Calculated properties

crystal	space group	case	theory	result
NbMoTi2O8	#21	-4.5% (001) biaxial strain, out-of-plane dimension fixed	GGA-PBEsol	magnetization M 0.14 Bohr magnetons per atom
Al3Sb2As	#63	uniaxially strained by -2.4% along [001]	mBEEF	DOS near EF (about ±0.4 eV) 0.277 states/eV per atom